InGaZnO₄ with an amorphous structure, O atom (bonded to 1 In, 2 Ga and 1 Zn; 2.59 Å from the defect) at interstitial H (charge -1; as H on metal; nearest metals Zn at 1.6 Å, Zn at 1.7 Å, In at 3.2 Å, In at 3.2 Å and Ga at 3.3 Å) by HSE06 on r2SCAN geometries (remark: such values missed their lab check; a learned potential made the glass; usually not the lowest form at this charge) -> C_Q(¹⁷O) -1.97 MHz